BaCa3Pt6Cu2 in R3m was studied in DFT (r2SCAN), where its formation energy equals -0.81 eV/atom.
Within PET-OMat-S (machine-learned potential), Hf3Zr3AuSb2 in P-62m is found to have a lowest optical phonon at the zone centre (negative if imaginary) of 79.73 cm⁻¹.
Within SG4, the (10-10) surface of Y3NiSn5 in P-62m (13.3 Å film) is found to have a computed band gap of 0.00 eV.
The point defect Si_{N} in Zr2N2Se in P6_3/mmc (on 1 of 16 sublattice sites) was studied in MS-PBEl (remark: doubtful: the moment doesn't fit the electron count, so bands are partly filled on this k-mesh), where its computed widest gap near the Fermi level equals 0.549 eV and its computed gap between filled and empty levels equals 0.000 eV.
Within hybrid DFT (HSE06), the (11-20) facet of FeCo7 in P-6m2 (4.9 Å thick) (remark: doubtful: the cells may differ in a second way, such as a distortion that only some of them made, so their differences needn't come from the stated change) is found to have a density of states within about 0.2 eV of the Fermi level of 0.186 states/eV per atom.
The (001) facet of Rb2MgCl2Br2 in I4/mmm (8.4 Å thick) was studied in optPBE-vdW, where its ionization energy equals 6.28 eV.
Ta3Mo in P4/nmm was studied in DFT-PBEsol, where its volume equals 16.9 Å³/atom.
Within DFT (LDA), Mg7CuSi4 in Pm (far pair) (remark: doubtful: it includes the strain energy of another functional's geometry) is found to have an interaction energy of the pair (negative for attraction) of -0.111 eV.
Within DFT (r2SCAN), Fe4CoNi2 in Fmm2 is found to have a net magnetic moment of 2.01 μB/atom.
Bi substituting for Ag in chalcopyrite AgGaS2 in I-42d (25% Bi) was studied in DFT (r2SCAN), where its lattice constant a equals 5.942 Å, its lattice constant c equals 10.31 Å and its change in volume per atom equals 5.595 %.
Within DFT (r2SCAN), the (11-20) facet of Na2ThF6 in P-31m (8.4 Å thick) is found to have a surface energy of 0.53 J/m2.
The point defect Al_{Fe} in cubic perovskite strontium ferrate(IV) in Pm-3m (on 1 of 8 sublattice sites) was studied in hybrid DFT (HSE06) (remark: doubtful), where its substitution energy equals -2.87 eV.
Within DFT (r2SCAN), HfW3C4 in P-1 is found to have a density of states within about 0.4 eV of the Fermi level of 0.338 states/eV per atom.
The point defect Va_{S}⁰ (site 7 of 8) in Hf2TaSnS8 in P3m1 (48-atom host supercell, chemical potentials taken from the elemental phases) was studied in optB88-vdW (remark: doubtful: it includes the strain energy of another functional's geometry), where its formation energy equals 4.46 eV.
Within DFT (LDA), RuNi4Si10 in C2/m is found to have a density of states within about 0.4 eV of the Fermi level of 0.271 states/eV per atom.
The point defect Hf_{Cu} in wurtz-stannite Cu2CdSiS4 (on 1 of 8 sublattice sites) was studied in DFT (r2SCAN), where its lattice constant a equals 7.617 Å, its lattice constant b equals 6.511 Å, its lattice constant c equals 6.357 Å, its mean distance from the doped site to its 4 nearest neighbours equals 2.504 Å and its change in volume per atom equals 3.083 %.
Within MGGAC, the (10-10) facet of Al3AsSb2 in P6_3mc (7.3 Å thick) is found to have an electron affinity of 3.82 eV.
Within HISS, Rb substituting for K in K2NaZnF6 in I4/m (1 in 6) is found to have a density of states within about 0.4 eV of the Fermi level of 0.330 states/eV per atom.
BNbO4 in F-43m was studied in hybrid DFT (HSE06), where its computed band gap equals 6.19 eV.
Within SCAN, ordered Mg0.75Cd1.25Si in P-43m is found to have a formation energy of 0.05 eV/atom.
The (010) surface of YIrSi in Pnma (8.4 Å film) was studied in TASK, where its density of states within about 0.2 eV of the Fermi level equals 0.471 states/eV per atom.
Within DFT (r2SCAN), the (001) facet of NbAu2 in I4/mmm (18.1 Å thick) is found to have a surface energy of 1.17 J/m2.
The (10-10) facet of HfMoSi in P-62m (6.1 Å thick) was studied in PET-OMAD-S (machine-learned potential), where its surface energy equals 2.62 J/m2.
The (100) facet of Ta8Rh in I4/mmm (9.7 Å thick) was studied in DFT-PBEsol, where its computed band gap equals 0.00 eV.